{"formula": "AgAlHg2Te4", "sg": "No. 121", "case": "V_{Ag} defect", "xc": "r²SCAN+rVV10 with HSE06 band edges", "(0/-) acceptor level above the valence band [eV]": 0.02, "(0/-) acceptor level below the conduction band [eV]": 0.95}
{"formula": "silver gallium germanium sulfide", "sg": "No. 82", "case": "V_{S} defect", "xc": "r²SCAN with HSE06 band edges", "(2+/0) transition level above the valence band [eV]": 0.79, "(2+/0) transition level below the conduction band [eV]": 2.28, "(0/-) acceptor level above the valence band [eV]": 1.88, "(0/-) acceptor level below the conduction band [eV]": 1.19, "(-/2-) double acceptor level above the valence band [eV]": 2.52, "(-/2-) double acceptor level below the conduction band [eV]": 0.55}